With r²SCAN, we obtain for an O atom (bonded to 1 In, 1 Ga and 1 Zn; 2.58 Å from the defect) at an O vacancy holding one H (charge +1; as H on metal; the missing O was bonded to 2 In and 2 Zn; nearest metals Zn at 1.8 Å, Zn at 1.8 Å, In at 2.6 Å, In at 2.7 Å and Ga at 2.8 Å) in amorphous InGaZnO<sub>4</sub> cooled from the melt at 270 K/ps (remark: such values missed their lab check; a learned potential made the glass; the sign means little, as η is near 1) a C_Q (e²qQ/h) of ¹⁷O of 5.35 MHz and an asymmetry parameter η of the electric field gradient tensor of 0.92.

Calculations on an O atom (bonded to 1 In, 2 Ga and 1 Zn; to 1 In and 2 Ga without the defect; 3.47 Å from the defect) at interstitial H (charge +1; as a hydroxyl; nearest metals Ga at 2.4 Å, In at 2.5 Å, Ga at 2.5 Å, Zn at 2.6 Å and Ga at 2.9 Å) in amorphous In-Ga-Zn oxide (In:Ga:Zn = 2:2:1) with r²SCAN (remark: such values missed their lab check; a learned potential made the glass) yield a C_Q (e²qQ/h) of ¹⁷O of -3.85 MHz and an asymmetry parameter η of the electric field gradient tensor of 0.51.

With r2SCAN with semicore states, we obtain for an O atom (bonded to 3 In and 1 Ga at 1.93 to 2.44 Å) in amorphous 2:1:1 indium-gallium-zinc oxide (defect-free, quenched sample 4) (remark: such values missed their lab check; a learned potential made the glass) a C_Q (e²qQ/h) of ¹⁷O of -1.80 MHz.

With r²SCAN, we obtain for an O atom (bonded to 2 In and 1 Ga; 2.65 Å from the defect) at interstitial H (charge -1; as H on metal; nearest metals Ga at 1.8 Å, In at 2.0 Å, In at 2.7 Å, In at 3.1 Å and In at 3.4 Å) in amorphous indium gallium oxide with an atomic In:Ga ratio of 1:1 (remark: such values missed their lab check; a learned potential made the glass; usually not the lowest form at this charge; includes a lasting rearrangement of the glass) a C_Q (e²qQ/h) of ¹⁷O of -2.97 MHz and an asymmetry parameter η of the electric field gradient tensor of 0.88.

Calculations on an O atom (bonded to 1 In and 2 Ga; 3.28 Å from the defect) at interstitial H (charge -1; as a hydroxyl; nearest metals Zn at 2.5 Å, Zn at 2.5 Å, In at 2.6 Å, In at 2.9 Å and In at 3.0 Å) in amorphous 4:2:3 indium-gallium-zinc oxide with HSE06 on r2SCAN geometries (remark: such values missed their lab check; a learned potential made the glass; it may ionize in a larger cell; metals trap two of the electrons, and in HSE06 such forms are almost never as stable as charge +1) yield a C_Q (e²qQ/h) of ¹⁷O of 5.18 MHz.

Calculations on an O atom (bonded to 1 Ga and 2 Zn; to 1 In, 1 Ga and 2 Zn without the defect; 3.17 Å from the defect) at interstitial H (charge +1; as a hydroxyl; nearest metals Zn at 2.3 Å, In at 2.6 Å, In at 2.8 Å, Ga at 2.8 Å and Zn at 3.3 Å) in amorphous 1:1:2 indium-gallium-zinc oxide with r²SCAN (remark: such values missed their lab check; a learned potential made the glass) yield a C_Q (e²qQ/h) of ¹⁷O of 2.47 MHz and an asymmetry parameter η of the electric field gradient tensor of 0.48.

With LAK on r2SCAN geometries, we obtain for an O atom (neighbours Ga at 1.82 Å (which has 4 O), Ga at 1.93 Å (6 O), Ga at 1.98 Å (4 O); 2.76 Å from the defect) at interstitial H (charge -1; as H on metal; nearest metals Ga at 1.7 Å, In at 2.0 Å, Ga at 3.1 Å, Ga at 3.2 Å and Ga at 3.2 Å) in amorphous indium gallium oxide with an atomic In:Ga ratio of 1:5 (remark: such values missed their lab check; a learned potential made the glass; usually not the lowest form at this charge; includes a lasting rearrangement of the glass) a C_Q (e²qQ/h) of ¹⁷O of 4.53 MHz and an asymmetry parameter η of the electric field gradient tensor of 0.29.

Calculations on an O atom (bonded to 3 In and 1 Ga; 3.29 Å from the defect) at interstitial H (charge -1; as H on metal; nearest metals In at 1.9 Å, In at 1.9 Å, Zn at 2.7 Å, In at 3.2 Å and In at 3.3 Å) in amorphous In-Ga-Zn oxide (In:Ga:Zn = 3:2:1) with r²SCAN (remark: such values missed their lab check; a learned potential made the glass; usually not the lowest form at this charge) yield a C_Q (e²qQ/h) of ¹⁷O of -2.64 MHz and an asymmetry parameter η of the electric field gradient tensor of 0.45.

Calculations on an O atom (bonded to 2 In and 2 Zn; 3.32 Å from the defect) at interstitial H (charge -1; as a hydroxyl; nearest metals Zn at 2.4 Å, Zn at 2.4 Å, Zn at 2.5 Å, In at 2.7 Å and In at 3.0 Å) in amorphous In-Zn oxide (In:Zn = 1:1) with r²SCAN (remark: such values missed their lab check; a learned potential made the glass; it may ionize in a larger cell; metals trap two of the electrons, and in HSE06 such forms are almost never as stable as charge +1) yield a C_Q (e²qQ/h) of ¹⁷O of 3.13 MHz and an asymmetry parameter η of the electric field gradient tensor of 0.54.

Calculations on an O atom (bonded to 2 In and 1 Zn at 1.98 to 2.21 Å) in amorphous In-Ga-Zn oxide (In:Ga:Zn = 3:1:2) (defect-free, quenched sample 1) with r2SCAN with semicore states (remark: such values missed their lab check; a learned potential made the glass) yield a C_Q (e²qQ/h) of ¹⁷O of 3.74 MHz.

Calculations on an O atom (bonded to 3 Ga at 1.85 to 2.00 Å) in amorphous Ga2O3 (defect-free, quenched sample 2) with LAK on r2SCAN geometries (remark: such values missed their lab check; a learned potential made the glass) yield a C_Q (e²qQ/h) of ¹⁷O of 4.51 MHz.

With r²SCAN, we obtain for an O atom (bonded to 2 Ga and 1 Zn; 3.68 Å from the defect) at interstitial H (charge +1; as a hydroxyl; nearest metals Zn at 2.6 Å, Ga at 2.7 Å, Zn at 2.8 Å, Zn at 2.8 Å and In at 2.9 Å) in amorphous 5:1:6 indium-gallium-zinc oxide (remark: such values missed their lab check; a learned potential made the glass) a C_Q (e²qQ/h) of ¹⁷O of 5.08 MHz and an asymmetry parameter η of the electric field gradient tensor of 0.17.